DFT results

formula  space group  case  functional  calculated band gap [eV]  experiment
orthorhombic CdHgPBr  Pmm2, #25  at 8 GPa  r2SCAN meta-GGA  1.63  -
tetragonal Al2NP  P-4m2, #115  -  DFT (PBE)  0.00  -
monoclinic In2GaAlS6  Cm, #8  -  HSE06@PBE  2.28  -
HfMnGa2  Cmmm  -  AM05  0.00  -
orthorhombic Si2N2O  Cmc21, #36  +1% uniaxial strain along [001]  GLLB-SC  7.79  -
Cd3Zn3SeTe5  Cm  -  revPBE  0.53  -
IrAl5  R-3c  on the lattice of CoAl5  DFT (PBEsol)  0.00  -
tetragonal HfZr3O8  P-4m2, #115  -  DFT-LDA  3.81  -
orthorhombic Na2PbO2  P212121, #19  -  HSE06@PBE  3.21  -
trigonal GaAlN2  P3m1, #156  -2% biaxial strain in the (0001) plane  HSE06@PBE  3.94  -
trigonal CaMg2Sb2  P-3m1, #164  +1.5% biaxial strain in the (0001) plane  GW (G₀W₀@PBEsol)  1.24  -
K2PtH4  I4/mmm  -2.4% uniaxial strain along [100], other dimensions held  HSE06@PBE  3.83  -
tetragonal Ti3Nb  I4/mmm, #139  -  rev-vdW-DF2  0.00  Ti3Nb (phase not stated): band gap 0 eV (a metal, no gap)
monoclinic AlGaV2Se8  C2, #5  +1.5% biaxial strain in the (001) plane  revPBE  0.19  -
monoclinic Mn2SSe  C2/m, #12  +1.6% uniaxial strain along [001], other dimensions held  DFT (PBEsol)  0.32  -
MgSn2O3  -  sheet, +4% uniaxial strain along a shortest lattice vector  DFT-LDA  2.32  -